First-principles data

PET-OMat-S (machine-learned potential) run on monoclinic In2Al3P2As3 (Cm), neutral vacancy on the Al sublattice (V_Al) (next to 1 As and 3 P), 30-atom simulation cell, with respect to the elemental phases finished: ΔE_f = 4.33 eV
DFT-LDA run on rhombohedral RuCuAl4 intermetallic (R-3m), neutral Al-on-Ru antisite defect (Al_Ru), 24-atom simulation cell, with respect to the elemental phases (remark: doubtful: it includes the strain energy of another functional's geometry) finished: ΔE_f = 1.22 eV
DFT-LDA run on 2H-MoS2 (P63/mmc), neutral vacancy on the Mo sublattice (V_Mo), S-rich limit, 24-atom supercell (remark: doubtful: it includes the strain energy of another functional's geometry) finished: ΔE_f = 3.88 eV
r2SCAN meta-GGA run on trigonal MoSiC2 (P3m1), neutral native C interstitial (C_i), 32-atom simulation cell, with respect to the elemental phases finished: ΔE_f = 1.92 eV
DFT (PBEsol) run on tetragonal lead molybdenum tungsten oxide Pb2MoWO8 (I-4), neutral vacancy on the Pb sublattice (V_Pb) (site 1 of 2), 24-atom simulation cell, with respect to the elemental phases finished: ΔE_f = 5.20 eV
DFT-LDA run on orthorhombic tin silicide Sn3Si5 (Cmm2), neutral vacancy on the Sn sublattice (V_Sn) (next to 3 Si and 1 Sn), Si-rich limit, 32-atom supercell (remark: doubtful: it includes the strain energy of another functional's geometry) finished: ΔE_f = 2.48 eV
DFT-LDA run on 4H-SnSe2 (P63mc), neutral H interstitial, under -3% of biaxial strain in the (0001) plane, 24-atom cell, Se-rich finished: ΔE_f = 0.26 eV
r2SCAN meta-GGA run on orthorhombic Ba2LaCu2TlO7 (Pmm2), neutral vacancy on the Cu sublattice (V_Cu), 26-atom simulation cell, with respect to the elemental phases (remark: doubtful: it includes the strain energy of another functional's geometry) finished: ΔE_f = 1.88 eV
PET-OMAD-S+D3(BJ) (machine-learned potential) run on hexagonal Ga2TeSe (P-6m2), neutral native Se interstitial (Se_i), 32-atom simulation cell, with respect to the elemental phases finished: ΔE_f = 0.79 eV
DFT-LDA run on rhombohedral scandium indium nitride ScInN2 (R-3m), neutral vacancy on the N sublattice (V_N), +1.6% equibiaxial strain in (0001) ∥ cubic {111}, supercell size: 28 atoms, pure elemental reservoirs (remark: doubtful: it includes the strain energy of another functional's geometry) finished: ΔE_f = 3.66 eV
DFT (PBEsol) run on trigonal HfMoCN (P3m1), neutral vacancy on the N sublattice (V_N), 36-atom simulation cell, with respect to the elemental phases finished: ΔE_f = 3.82 eV
DFT (PBE) run on WO3 (Pm-3m), neutral H interstitial, 32-atom cell, W-rich finished: ΔE_f = 2.45 eV
RPBE run on trigonal Ge3Si (P3m1), neutral Si-on-Ge antisite defect (Si_Ge) (site 6 of 6), Si-rich limit, 32-atom supercell (remark: doubtful: it includes the strain energy of another functional's geometry) finished: ΔE_f = 0.03 eV
r2SCAN meta-GGA run on L12 Cu3Au (Pm-3m), neutral Au vacancy, 32-atom cell, Au-rich (remark: doubtful) finished: ΔE_f = 1.57 eV
MACE-MPA-0+D3(BJ) (machine-learned potential) run on trigonal Hf2S3Se (P3m1), neutral S-on-Se antisite defect (S_Se), 24-atom simulation cell, with respect to the elemental phases finished: ΔE_f = -0.52 eV
r2SCAN meta-GGA run on rock-salt PbS, neutral F at an interstitial site (F_i), S-rich limit, 32-atom supercell (remark: doubtful: it includes the strain energy of another functional's geometry) finished: ΔE_f = -2.09 eV